[r²SCAN+rVV10] CoIr2S5 (P-1): density = 8.35 g/cm³, energy above competing phases = 92 meV/atom, cohesive energy = 4.89 eV/atom, states at Fermi level = 0.25 per eV per atom
[the RPA on formation and cohesion (on r²SCAN's orbitals)] TiP-type HfAs (P63/mmc) (remark: from grey As): formation energy by the RPA = -1.05 eV per atom
[r2SCAN] zinc-blende beryllium sulfide: density = 2.36 g/cm³, energy above competing phases = -1222 meV/atom, cohesive energy = 4.60 eV/atom; vs expt.: density 2.36 g/cm³ (ZnS type), cohesive energy 824 kJ/mol (heats of formation)
[r2SCAN] Ti3BC2 (Cmcm): shear modulus = 174.8 GPa, Young's modulus = 420 GPa
[r2SCAN] Ba3BiSnO4 (P-1): magnetic moment = 0.00 μB per atom
[r2SCAN] CrNiSi (Pnma): largest atomic moment = 2.96 μB, magnetisation = 0.00 T, size of the spin polarisation at Fermi level = 0.00 %, lead of parallel spins over the best other order = -102 meV per magnetic atom
[r²SCAN+rVV10] PtIn2Se5 (R-3m): density = 6.53 g/cm³, energy above competing phases = 188 meV/atom, cohesive energy = 3.52 eV/atom, states at Fermi level = 0.17 per eV per atom
[r2SCAN] Sr6Y2Al4O15 (C2): calculated band gap = 4.82 eV
[r2SCAN] MnGaB (P2/c) (remark: the magnetic order is undecided): largest atomic moment = 2.49 μB, magnetisation = 0.24 T, size of the spin polarisation at Fermi level = 20 %, lead of parallel spins over the best other order = -1 meV per magnetic atom
[r²SCAN+D4] Hf2V (P-3m1): density = 11.36 g/cm³, energy above competing phases = 99 meV/atom, states at Fermi level = 0.98 per eV per atom
[r2SCAN] Li5NiN2 (P6/mmm), (21-30) face: surface energy = 0.66 J/m²
[r2SCAN] V3Sn2 (R-3m): formation energy = -0.07 eV per atom
[r2SCAN] CaSi2Sb (P21): density = 3.51 g/cm³
[r2SCAN] rubidium ruthenate (P21/c): volume = 19.9 Å³ per atom
[r2SCAN] L21 LuCo2Sn: largest atomic moment = 1.40 μB, magnetisation = 0.00 T, size of the spin polarisation at Fermi level = 0.00 %, lead of parallel spins over the best other order = -98.9 meV per magnetic atom
[r²SCAN+rVV10] Mn3AlAs3 (P63mc): density = 4.96 g/cm³, energy above competing phases = 117 meV/atom, cohesive energy = 3.68 eV/atom, states at Fermi level = 0.14 per eV per atom